Computed values

DFT-LDA run on HfSn3O8 (hafnium tin oxide) [No. 21], point defect N_O (site 3 of 3), 12.5% N doping finished: total spin moment per cell = 1 μB, max. atomic spin moment ms = 0.573 μB
DFT (PBEsol) run on indium nitride [No. 216], point defect Vac_In^{0}, supercell of 32 atoms finished: total spin moment per cell = 3.075 μB, max. atomic spin moment ms = 0.422 μB
PBEsol0 run on zinc-blende GeSi, point defect Vac_Si^{0}, supercell of 54 atoms (remark: doubtful) finished: total spin moment per cell = 2 μB
DFT (r2SCAN) run on InAl2GaO6 (indium aluminum gallium oxide) [No. 146], point defect Vac_Al^{0} (site 2 of 2), supercell of 40 atoms finished: total spin moment per cell = 3 μB, max. atomic spin moment ms = 0.503 μB
DFT (PBE) run on β-Mn2V2O7 [C2/m], neutral O vacancy (2-fold site), 33-atom cell finished: total spin moment per cell = 32 μB, max. atomic spin moment ms = 3.766 μB
r2SCANh run on 2H-gallium arsenide, point defect Pb_Ga, site fraction 1/24 finished: total spin moment per cell = 1 μB, max. atomic spin moment ms = 0.077 μB
DFT (PBEsol) run on MgZnO2 (magnesium zinc oxide) [No. 166], point defect Vac_Zn^{0}, supercell of 32 atoms finished: total spin moment per cell = 1.996 μB, max. atomic spin moment ms = 0.239 μB
DFT (r2SCAN) run on N2SeTh2 [No. 139], point defect Vac_Th^{0}, supercell of 25 atoms (remark: doubtful: the moment doesn't fit the electron count, so bands are partly filled on this k-mesh) finished: total spin moment per cell = 3.561 μB, max. atomic spin moment ms = 0.530 μB
DFT (PBE) run on ScAlN2 (scandium aluminum nitride) [No. 160], point defect F_i^{0}, supercell of 28 atoms finished: total spin moment per cell = 1 μB, max. atomic spin moment ms = 0.057 μB
DFT (PBE) run on As2GaIn2Sb [No. 156], point defect Vac_Ga^{0} (next to 1 As and 3 Sb), supercell of 48 atoms (remark: doubtful) finished: total spin moment per cell = 0.310 μB, max. atomic spin moment ms = 0.040 μB
DFT (PBEsol) run on Ge7Si3Sn2 [No. 156], point defect Vac_Sn^{0} (next to 4 Ge), supercell of 36 atoms (remark: doubtful: the moment doesn't fit the electron count, so bands are partly filled on this k-mesh) finished: total spin moment per cell = 0.664 μB, max. atomic spin moment ms = 0.155 μB
DFT-LDA run on AlB2N3 [No. 36], point defect Vac_Al^{0}, supercell of 48 atoms finished: total spin moment per cell = 0.985 μB, max. atomic spin moment ms = 0.326 μB